DFT results

RbCdBiBr6 (P312, No. 149) by WC (remark: doubtful: it relaxed to a cell whose proportions differ from the given one's by over 8%) → direction-averaged hole mass mh (harmonic mean) 2.144 m_e, isotropic shear modulus μ (Hill approximation) 4.53 GPa, elastic stiffness constant C44 4.75 GPa
Bi7SbS12 (Pm, No. 6) by r²SCAN+D3(BJ) → direction-averaged hole mass mh (harmonic mean) 2.748 m_e
TiSnPtS6 (R3), +2% biaxial strain in the (0001) plane, other dimensions held by rev-vdW-DF2 → direction-averaged hole mass mh (harmonic mean) 1.034 m_e, energy relative to the unstrained structure 6.932 meV atom⁻¹, average in-plane stress (σxx + σyy)/2 (tensile > 0) 2.768 GPa
bismuth orthoniobate (I41/a, No. 88), in the BiVO4 lattice by DFT (r2SCAN) → direction-averaged hole mass mh (harmonic mean) 1.359 m_e
Hg3Zn2S5 (R3m, No. 160) by rMS-RPBEl (remark: doubtful: the gap is so narrow that the bands may be inverted) → direction-averaged hole mass mh (harmonic mean) 0.146 m_e
LaSnSbO6 (P-31c) by TM (remark: doubtful) → direction-averaged hole mass mh (harmonic mean) 2.832 m_e
Bi4As2S3 (P-3m1, No. 164) by mTASK → direction-averaged hole mass mh (harmonic mean) 0.351 m_e
MgCd2ZnSe4 (P-42m) by GAM → direction-averaged hole mass mh (harmonic mean) 0.280 m_e, isotropic shear modulus μ (Hill approximation) 17.91 GPa, polycrystalline Young's modulus (Hill) 46.90 GPa, elastic stiffness constant C11 56.02 GPa, elastic stiffness constant C12 33.59 GPa
lead zinc tungstate (I4/m, No. 87) by rSCAN (remark: doubtful) → direction-averaged hole mass mh (harmonic mean) 0.657 m_e
Ca3HfTiO7 (I4mm), at 12 GPa by LAK → direction-averaged hole mass mh (harmonic mean) 1.334 m_e
lanthanum orthochromite (R-3c, No. 167), (10-10) in-plane biaxial strain of -3% by mBJ (remark: doubtful) → direction-averaged hole mass mh (harmonic mean) 4.667 m_e
CsNaTlBi (R3m, No. 160) by DFT (PBEsol) (remark: doubtful: the gap is so narrow that the bands may be inverted) → direction-averaged hole mass mh (harmonic mean) 0.319 m_e
GaSF (P3m1, No. 156) by r²SCAN+D3(BJ) → direction-averaged hole mass mh (harmonic mean) 1.850 m_e
LuAlB2O6 (R-3) by WC (remark: doubtful) → direction-averaged hole mass mh (harmonic mean) 2.194 m_e
Sc5Ga3N8 (C222, No. 21) by DFT (r2SCAN) → direction-averaged hole mass mh (harmonic mean) 0.469 m_e, energy difference ΔE with respect to the P2/m ordered configuration 10.13 meV atom⁻¹
PbZn4Te5 (I-4m2, No. 119) by MS0 → direction-averaged hole mass mh (harmonic mean) 0.266 m_e